DFT results

r2SCAN meta-GGA gives GaAl₅N₅As (R3) an elastic modulus C13 of 80.81 GPa, an elastic modulus C33 of 315.8 GPa, an elastic modulus C44 of 84.48 GPa, a Hill-averaged Poisson ratio of 0.256, an estimated Vickers hardness (empirical correlation) of 14.72 GPa and an aggregate compressional wave velocity VP of 8.645 km s⁻¹. DFT (PBEsol) gives CsMgSb (P4/nmm) an elastic modulus C13 of 11.54 GPa, an elastic modulus C33 of 26.03 GPa, an elastic modulus C44 of 8.24 GPa, a Hill-averaged Poisson ratio of 0.236, an aggregate compressional wave velocity VP of 2.880 km s⁻¹ and a transverse sound velocity vt of the polycrystalline aggregate of 1.694 km s⁻¹. DFT (PBEsol) gives CsAuH2 (R-3m) (remark: doubtful: it relaxed to a cell whose proportions differ from the given one's by over 8%) an elastic modulus C13 of 6.73 GPa, an elastic modulus C33 of 7.08 GPa, an elastic modulus C44 of 0.78 GPa, a Hill-averaged Poisson ratio of 0.412, an aggregate compressional wave velocity VP of 1.420 km s⁻¹ and a transverse sound velocity vt of the polycrystalline aggregate of 0.549 km s⁻¹. DFT (PBEsol) gives Na₂AgNbO₄ (I4̄2m) an elastic modulus C13 of 47.01 GPa, an elastic modulus C33 of 75.94 GPa, an elastic modulus C44 of 20.02 GPa, a Hill-averaged Poisson ratio of 0.383, an aggregate compressional wave velocity VP of 4.282 km s⁻¹ and a transverse sound velocity vt of the polycrystalline aggregate of 1.865 km s⁻¹.